Computed values

- amorphous SiO2 surface with an OH density of 4.1 nm⁻², reaction [C8H11O2Si]* + Mo(CO)6 → [C8H11O2Si]Mo(CO)5* + CO at a full inhibitor layer of trimethoxy(phenyl)silane (bound by SiPh(OMe)3 + H* → SiC8H11O2* + CH4O; 2.1 per nm²), 1.45 nm² slab cell, gas phase at 10 Pa: transition-state theory on ωB97M-V//r²SCAN+rVV10 (remark: not checked against measurements; one patch of a glass that a learned potential made; the slab has a lower form; with estimated vibrations) Arrhenius activation energy referenced to the adsorbed state at 250 °C 1.16 eV, log10 of the forward rate constant from the adsorbed state (s⁻¹) at 250 °C 1.9, log10 of the rate constant of the reverse reaction in s⁻¹ at 250 °C 7.1, Arrhenius activation energy of the gaseous product's desorption step, 250 °C 0.16 eV, lg(k_des/s⁻¹) for gaseous product desorption, T = 250 °C 12.0, log10 of the reaction probability per impingement at T = 250 °C -9.3